DFT results

[r2SCAN] ScHf2Co2 (P4/mbm, No. 127): E_form = -0.17 eV/atom
[r2SCAN] RhPdSi (F-43m, No. 216): E_form = -0.76 eV/atom
[r2SCAN] La8IrPd2 (C2/m, No. 12): E_form = -0.48 eV/atom
[r2SCAN] La3Co2Ni4 (C2/m, No. 12): E_form = -0.13 eV/atom
[r2SCAN] RbAgInF6 (C2): E_form = -2.35 eV/atom
[r2SCAN] Nb3SnH2 (Ama2): E_form = -0.28 eV/atom
[r2SCAN+U] MnWO3F2 (Cmcm, No. 63): E_form = -2.52 eV/atom
[r2SCAN+rVV10] Rb2ScPuSe4 (P2/m): E_form = -1.83 eV/atom